At the DFT-r2SCAN level, monoclinic Ga2O3 [No. 12] (β-Ga₂O₃ prototype, setting b < c < a, β = 104°, tensile axis ∥ [101], other σij = 0) shows a separation of the gallium–oxygen neighbours most extended by the load at 10% applied tensile strain of 2.241 Å, a separation of the gallium–oxygen neighbours most extended by the load at 10.9% applied tensile strain of 2.282 Å, a separation of the gallium–oxygen neighbours most extended by the load at 11.7% applied tensile strain of 2.354 Å and a separation of the gallium–oxygen neighbours most extended by the load at 12.5% applied tensile strain of 2.432 Å.